First-principles data

Calculations on a (001) slab of ZrAs₂ (Pnma, #62) with DFT-r2SCAN yield a surface energy of 1.11 J/m2. With DFT-r2SCAN, we obtain for Ti8N (P-3m1) a theoretical E_gap of 0.00 eV. Calculations on Eu₃InO (Pm-3m, #221) with r2SCAN+rVV10 (remark: the magnetic order is undecided) yield a total magnetic moment per atom of 4.27 μB per atom. Calculations on Zr3Mo8SiO32 (C2) with DFT-r2SCAN yield an ε_∞ (r2SCAN) of 4.49. Calculations on Sr₄BiTaV₆O₂₂ (P1, #1) with DFT-r2SCAN yield a bulk elastic modulus of 77 GPa. With DFT-PBEsol, we obtain for Mg₁₅Hf₄₈FeN₁₆ (Fmm2, #42) a bulk elastic modulus of 121 GPa. With r2SCANh, we obtain for Mg₇HgZn₄O₁₂ (P3m1, #156) a V/N of 9.8 Å³/atom. Calculations on Ti₃Co₄Cu (P4/mmm, #123) with DFT-r2SCAN (remark: the magnetic order is undecided) yield a maximum magnetic moment on an individual atom of 1.38 μ_B, a saturation magnetisation μ_0M_s of 0.18 T, an abs((N_↑ − N_↓)/(N_↑ + N_↓)) at E_F of 57 % and a ferromagnetic stabilization energy relative to the lowest competing magnetic order of -42 meV per magnetic atom. With PET-MAD, on structures that it relaxed and DFT didn't, we obtain for a (100) slab of ZrMnAl (Amm2, #38) (remark: on the MnAl2 side of (100), next to Mn) an E_a(CH₄(g) dissociative adsorption, MLIP//MLIP) of 0.439 eV, an activation energy for CH₄* dissociation (ML potential energies and geometries) of 0.63 eV and a transition-state energy E_TS for dissociative adsorption of CH₄ (ML force field for both relaxation and energies) of 0.44 eV. Calculations on Pb₈HfTi₇O₃₂ (Fmm2, #42) with DFT-HSE06 yield a total magnetic moment per atom of 0.00 μB per atom. With a learned potential, quasi-harmonic to first order, on a structure that the potential relaxed and DFT didn't, we obtain for Ni₃B (Pnma, #62) an α_L (directional avg., 300 K, ML potential) of 10.1 10⁻⁶/K, an average linear CTE (300–1000 K, MLIP) of 11.3 10⁻⁶/K, a MLIP-predicted mode-averaged Gruneisen parameter at T = 300 K of 1.82, a thermal pressure coefficient αK_T at 300 K (MLIP) of 6.81 MPa/K, a linear thermal expansion coefficient along the a axis at 300 K from a machine-learning potential of 12.2 10⁻⁶/K and a linear thermal expansivity parallel to b at T = 300 K (machine-learned force field) of 9.2 10⁻⁶/K. Calculations on Gd₁₅LuBi₁₆O₄₈ (R3, #146) with DFT-r2SCAN yield a bulk elastic modulus of 76 GPa. With RPBE, we obtain for a (001) slab of HfPt₁₂Pb₃ (P4/mmm, #123) a DFT (RPBE) adsorption energy for H* of -0.51 eV, a DFT (RPBE) adsorption energy for S* of -1.92 eV and a RPBE adsorption energy difference E_ads(H) − E_ads(S) of 1.41 eV. Calculations on Ba₃MgTa₂O₉ (P-3m1, #164) with r2SCAN+rVV10 yield a modulus of elasticity in shear of 94 GPa and a modulus of elasticity of 234 GPa. Calculations on AuRhTe₄ (P2/m, #10) with r2SCAN+rVV10 yield a total magnetic moment per atom of 0.00 μB per atom. With DFT-r2SCAN, we obtain for L10 MnAl a degree of elongation of the equilibrium particle shape of 1.03, a flatness of the Wulff construction of 1, a Wulff-averaged surface energy of 1.68 J/m2, a formation energy E_f of 5 nm NPs of -0.135 eV per atom and an equilibrium morphology sphericity of 0.92. Calculations on AgGa5S8 (F-43m) with DFT-r2SCAN yield a volumetric mass density of 4.39 g cm⁻³, a formation energy with respect to competing phases of 123 meV per atom and an atomisation energy per atom of 3.55 eV per atom. With PBE0, we obtain for GeSi₂O₆ (C2, #5) a theoretical E_gap of 7.56 eV. Calculations on an isolated Rh solute atom in alpha-Nb₂C (Pnma, #62) with DFT-r2SCAN yield a dissolution energy of rhodium of 0.90 eV, an enthalpy of dissolution per Rh atom at saturation of 1.57 eV and a Rh impurity relaxation volume Ω_rel of -4.3 Å³. Calculations on Tb₁₆FeP₁₅ (Im-3m, #229) with DFT-PBEsol (remark: 4f levels left out) yield a theoretical E_gap of 0.00 eV. Calculations on GaAl₄Sb₅ (Imm2, #44) with DFT-r2SCAN yield a total magnetic moment per atom of 0.00 μB per atom. With DFT-r2SCAN, we obtain for orthorhombic Cu₃Ge (remark: 44% if the elements aren't told apart) a percentage of total facet area from the dominant form in the equilibrium morphology of 28 %. With a hydrogen-like model (on r2SCAN's band mass), we obtain for Ga on Cd's site in CdZnS2 (P-4m2) (remark: a hydrogen-like estimate) a defect donor level below the conduction band edge of 0.03 eV and a depth ΔE of the deepest defect level from the closer of E_c and E_v of 0.03 eV. With r2SCAN+rVV10, we obtain for the (110) surface of TaXe8I7F56 (I4) a surface energy of 0.16 J/m2.